Calculated properties

Q: What does r²SCAN give for intermetallic Ti3ZnGa4 (Pmna, #53)?
A: The Ti 3d PDOS per atom integrated over occupied states is 3.0, the occupied Ti 3d band center relative to the Fermi level is -1.62 eV, the Zn 3d PDOS per atom integrated over occupied states is 9.9, the occupied Zn 3d band center relative to the Fermi level is -7.77 eV, the Ga 4s PDOS per atom integrated over occupied states is 1.1 and the occupied Ga 4s band center relative to the Fermi level is -6.90 eV.

Q: What does r²SCAN give for KTlBa2F8 (P2/m)?
A: The Ba 5p PDOS per atom integrated over occupied states is 5.9, the barycentre of the filled part of the Ba 5p band referenced to the valence band edge Ev is -8.69 eV, the F 2p PDOS per atom integrated over occupied states is 5.7 and the barycentre of the filled part of the F 2p band referenced to the valence band edge Ev is -1.45 eV.

Task: estimate the r2SCAN+rVV10 result for CdInSnBr5 (C2/c).
Answer: Cd 4d PDOS per atom integrated over occupied states 10, barycentre of the filled part of the Cd 4d band referenced to the valence band edge Ev -8.19 eV, In 5s PDOS per atom integrated over occupied states 2.0, barycentre of the filled part of the In 5s band referenced to the valence band edge Ev -2.38 eV, In 5p PDOS per atom integrated over occupied states 0.8 and Sn 5s PDOS per atom integrated over occupied states 2.0

Q: What does r²SCAN give for Tl4CdF6 (R-3c)?
A: The Tl 6s PDOS per atom integrated over occupied states is 1.8, the barycentre of the filled part of the Tl 6s band referenced to the valence band edge Ev is -2.52 eV, the Tl 6p PDOS per atom integrated over occupied states is 0.5, the barycentre of the filled part of the Tl 6p band referenced to the valence band edge Ev is -3.11 eV, the Cd 4d PDOS per atom integrated over occupied states is 9.9 and the barycentre of the filled part of the Cd 4d band referenced to the valence band edge Ev is -6.16 eV.

Task: estimate the r²SCAN result for intermetallic Y4Rh3Ga (Pmm2, #25).
Answer: Y 4d PDOS per atom integrated over occupied states 1.9, occupied Y 4d band center relative to the Fermi level -2.04 eV, Rh 4d PDOS per atom integrated over occupied states 8.5, occupied Rh 4d band center relative to the Fermi level -2.22 eV, Ga 4s PDOS per atom integrated over occupied states 1.2 and occupied Ga 4s band center relative to the Fermi level -6.63 eV

Q: What does r²SCAN give for WMo4 (I4/m)?
A: The W 5d PDOS per atom integrated over occupied states is 4.8, the occupied W 5d band center relative to the Fermi level is -3.10 eV, the Mo 4d PDOS per atom integrated over occupied states is 5.2 and the occupied Mo 4d band center relative to the Fermi level is -3.02 eV.

Q: What does r²SCAN give for Zr5Ge3N (P63/mcm, #193)?
A: The N 2p PDOS per atom integrated over occupied states is 4.1 and the occupied N 2p band center relative to the Fermi level is -4.52 eV.

Q: What does r2SCAN+rVV10 give for intermetallic La2YScBi4 (P2/m, #10)?
A: The La 5d PDOS per atom integrated over occupied states is 2.0, the La 4f PDOS per atom integrated over occupied states is 0.2, the occupied La 4f band center relative to the Fermi level is -1.33 eV, the Y 4d PDOS per atom integrated over occupied states is 1.9, the Sc 3d PDOS per atom integrated over occupied states is 1.7 and the occupied Sc 3d band center relative to the Fermi level is -1.74 eV.

Task: estimate the r²SCAN result for BaRb2P4O12 (I-4, #82).
Answer: O 2p PDOS per atom integrated over occupied states 5.1 and barycentre of the filled part of the O 2p band referenced to the valence band edge Ev -2.22 eV

Q: What does r²SCAN give for Tm (thulium) (R-3m, #166)?
A: The Tm 5d PDOS per atom integrated over occupied states is 2.0 and the occupied Tm 5d band center relative to the Fermi level is -1.13 eV.

Task: estimate the r²SCAN result for intermetallic YAgGa (C2/m, #12).
Answer: Y 4d PDOS per atom integrated over occupied states 2.0, occupied Y 4d band center relative to the Fermi level -2.14 eV, Ag 4d PDOS per atom integrated over occupied states 9.7, occupied Ag 4d band center relative to the Fermi level -5.24 eV, Ga 4s PDOS per atom integrated over occupied states 1.2 and occupied Ga 4s band center relative to the Fermi level -6.59 eV

Task: estimate the r²SCAN result for the sodium lithium protactinium selenide NaLi4Pa3Se8 (R-3m, #166).
Answer: Pa 6d PDOS per atom integrated over occupied states 2.4, Pa 5f PDOS per atom integrated over occupied states 1.9, occupied Pa 5f band center relative to the Fermi level -1.10 eV, Se 4p PDOS per atom integrated over occupied states 4.7 and occupied Se 4p band center relative to the Fermi level -3.48 eV

Task: estimate the r²SCAN result for intermetallic Ni5Zn4In (P4/mmm, #123).
Answer: Ni 3d PDOS per atom integrated over occupied states 9.1, occupied Ni 3d band center relative to the Fermi level -1.78 eV, Zn 3d PDOS per atom integrated over occupied states 10, occupied Zn 3d band center relative to the Fermi level -7.41 eV, In 5s PDOS per atom integrated over occupied states 1.1 and occupied In 5s band center relative to the Fermi level -6.90 eV

Q: What does r²SCAN give for the potassium cobalt hydride K3CoH6 (Pnma, #62)?
A: The K 3p PDOS per atom integrated over occupied states is 6.0, the barycentre of the filled part of the K 3p band referenced to the valence band edge Ev is -13.80 eV, the Co 3d PDOS per atom integrated over occupied states is 7.9, the barycentre of the filled part of the Co 3d band referenced to the valence band edge Ev is -0.57 eV, the H 1s PDOS per atom integrated over occupied states is 1.4 and the barycentre of the filled part of the H 1s band referenced to the valence band edge Ev is -2.42 eV.

Q: What does r²SCAN give for intermetallic Yb2Pt2Pb (P4/mbm, #127)?
A: The Pb 6s PDOS per atom integrated over occupied states is 1.4, the occupied Pb 6s band center relative to the Fermi level is -8.93 eV, the Pb 6p PDOS per atom integrated over occupied states is 2.4 and the occupied Pb 6p band center relative to the Fermi level is -2.85 eV.

Q: What does r²SCAN give for Sc2Ga2Sn (P4/mbm)?
A: The Sc 3d PDOS per atom integrated over occupied states is 1.9, the occupied Sc 3d band center relative to the Fermi level is -1.83 eV, the Ga 4s PDOS per atom integrated over occupied states is 1.1, the occupied Ga 4s band center relative to the Fermi level is -7.06 eV, the Ga 4p PDOS per atom integrated over occupied states is 2.5 and the occupied Ga 4p band center relative to the Fermi level is -3.19 eV.

Task: estimate the r²SCAN result for the potassium americium oxide K4AmO4 (C2/m, #12).
Answer: K 3p PDOS per atom integrated over occupied states 5.9, barycentre of the filled part of the K 3p band referenced to the valence band edge Ev -14.52 eV, Am 6d PDOS per atom integrated over occupied states 1.4, barycentre of the filled part of the Am 6d band referenced to the valence band edge Ev -3.32 eV, Am 5f PDOS per atom integrated over occupied states 5.9 and barycentre of the filled part of the Am 5f band referenced to the valence band edge Ev -1.59 eV

Task: estimate the r2SCAN+rVV10 result for the barium cadmium chloride Ba2CdCl6 (P21/c, #14).
Answer: Ba 5p PDOS per atom integrated over occupied states 6.0, barycentre of the filled part of the Ba 5p band referenced to the valence band edge Ev -10.59 eV, Cd 4d PDOS per atom integrated over occupied states 10, barycentre of the filled part of the Cd 4d band referenced to the valence band edge Ev -6.43 eV, Cl 3p PDOS per atom integrated over occupied states 5.8 and barycentre of the filled part of the Cl 3p band referenced to the valence band edge Ev -1.23 eV

Q: What does r²SCAN give for intermetallic Fe2Al13 (P-1, #2)?
A: The Fe 3d PDOS per atom integrated over occupied states is 6.9, the occupied Fe 3d band center relative to the Fermi level is -2.30 eV, the Al 3p PDOS per atom integrated over occupied states is 2.1 and the occupied Al 3p band center relative to the Fermi level is -4.45 eV.

Task: estimate the r²SCAN result for YMoSi (Pnma).
Answer: Y 4d PDOS per atom integrated over occupied states 2.2, occupied Y 4d band center relative to the Fermi level -1.87 eV, Mo 4d PDOS per atom integrated over occupied states 5.3, occupied Mo 4d band center relative to the Fermi level -1.97 eV, Si 3p PDOS per atom integrated over occupied states 3.0 and occupied Si 3p band center relative to the Fermi level -2.56 eV

Q: What does r²SCAN give for the lanthanum palladium tin phosphide LaPd2SnP (P4/nmm, #129)?
A: The La 5d PDOS per atom integrated over occupied states is 2.1, the occupied La 5d band center relative to the Fermi level is -2.55 eV, the La 4f PDOS per atom integrated over occupied states is 0.2, the occupied La 4f band center relative to the Fermi level is -2.04 eV, the Pd 4d PDOS per atom integrated over occupied states is 9.2 and the occupied Pd 4d band center relative to the Fermi level is -3.46 eV.

Task: estimate the r²SCAN result for the cerium platinum boride CePt4B (P6/mmm, #191).
Answer: B 2p PDOS per atom integrated over occupied states 2.5 and occupied B 2p band center relative to the Fermi level -5.39 eV

Task: estimate the r²SCAN result for intermetallic UTl3 (Pm-3m, #221).
Answer: Tl 6p PDOS per atom integrated over occupied states 1.7 and occupied Tl 6p band center relative to the Fermi level -2.71 eV

Task: estimate the r²SCAN result for the barium gold germanide Ba2Au7Ge (P-4m2, #115).
Answer: Ba 5p PDOS per atom integrated over occupied states 6.0, occupied Ba 5p band center relative to the Fermi level -13.61 eV, Au 5d PDOS per atom integrated over occupied states 9.8, occupied Au 5d band center relative to the Fermi level -4.19 eV, Ge 4s PDOS per atom integrated over occupied states 1.7 and occupied Ge 4s band center relative to the Fermi level -8.23 eV

Task: estimate the r²SCAN result for the iron chromium selenide Fe2CrSe4 (P-1, #2).
Answer: Fe 3d PDOS per atom integrated over occupied states 6.3, barycentre of the filled part of the Fe 3d band referenced to the valence band edge Ev -3.87 eV, Cr 3d PDOS per atom integrated over occupied states 4.7, barycentre of the filled part of the Cr 3d band referenced to the valence band edge Ev -2.54 eV, Se 4p PDOS per atom integrated over occupied states 4.7 and barycentre of the filled part of the Se 4p band referenced to the valence band edge Ev -3.39 eV

Q: What does r2SCAN+U give for MgCuBi2Ba2F14 (C2/c, #15)?
A: The Cu 3d PDOS per atom integrated over occupied states is 9.1, the barycentre of the filled part of the Cu 3d band referenced to the valence band edge Ev is -2.75 eV, the F 2p PDOS per atom integrated over occupied states is 5.7 and the barycentre of the filled part of the F 2p band referenced to the valence band edge Ev is -2.58 eV.

Q: What does r²SCAN give for intermetallic Ti2Nb2Rh (I4/mmm, #139)?
A: The Ti 3d PDOS per atom integrated over occupied states is 2.8, the occupied Ti 3d band center relative to the Fermi level is -1.71 eV, the Nb 4d PDOS per atom integrated over occupied states is 4.4, the occupied Nb 4d band center relative to the Fermi level is -1.69 eV, the Rh 4d PDOS per atom integrated over occupied states is 8.3 and the occupied Rh 4d band center relative to the Fermi level is -3.16 eV.

Task: estimate the r²SCAN result for ScHfPt4Al2 (P-6m2).
Answer: Sc 3d PDOS per atom integrated over occupied states 1.7, occupied Sc 3d band center relative to the Fermi level -2.46 eV, Hf 5d PDOS per atom integrated over occupied states 2.8, occupied Hf 5d band center relative to the Fermi level -3.11 eV, Pt 5d PDOS per atom integrated over occupied states 9.0 and occupied Pt 5d band center relative to the Fermi level -3.89 eV

Q: What does r2SCAN+U give for the yttrium neptunium oxide YNp2O6 (P-1, #2)?
A: The O 2p PDOS per atom integrated over occupied states is 4.7 and the barycentre of the filled part of the O 2p band referenced to the valence band edge Ev is -3.29 eV.

Task: estimate the r²SCAN result for CaAg2Se2O6 (C2/m, #12).
Answer: Ag 4d PDOS per atom integrated over occupied states 9.9, barycentre of the filled part of the Ag 4d band referenced to the valence band edge Ev -1.75 eV, Se 4p PDOS per atom integrated over occupied states 2.2, barycentre of the filled part of the Se 4p band referenced to the valence band edge Ev -5.24 eV, O 2p PDOS per atom integrated over occupied states 5.0 and barycentre of the filled part of the O 2p band referenced to the valence band edge Ev -3.04 eV

Task: estimate the r²SCAN result for intermetallic Hf4TiIn (C2/m, #12).
Answer: Hf 5d PDOS per atom integrated over occupied states 3.1, occupied Hf 5d band center relative to the Fermi level -1.50 eV, Ti 3d PDOS per atom integrated over occupied states 2.7, occupied Ti 3d band center relative to the Fermi level -1.19 eV, In 5s PDOS per atom integrated over occupied states 1.1 and occupied In 5s band center relative to the Fermi level -6.51 eV

Q: What does r²SCAN give for Hf2Cu2Ga3 (Cmcm)?
A: The Ga 4p PDOS per atom integrated over occupied states is 2.6 and the occupied Ga 4p band center relative to the Fermi level is -3.14 eV.